{"compound": "Cd4SeS3", "space_group": "Pm-3m", "method": "DFT (LDA)", "theoretical E_gap [eV]": 0.00}
{"compound": "CdSnGe2O7", "space_group": "C2", "system": "+1% uniaxial strain along [100]", "method": "DFT (LDA)", "electron effective mass [m0]": 0.23}
{"compound": "F1 H6 P1 Si1", "system": "2D slab", "method": "PBE+D2", "theoretical E_gap [eV]": 4.90}
{"compound": "Au5 Li3", "space_group": "P3m1", "method": "DFT-PBE", "density ρ [g cm⁻³]": 12.21, "mean distance to the closest neighbouring atom [angstrom]": 2.742, "lattice parameter a [angstrom]": 2.919, "lattice parameter c [angstrom]": 18.54, "average nearest-neighbor distance at the 12-coordinate Au site [angstrom]": 2.902}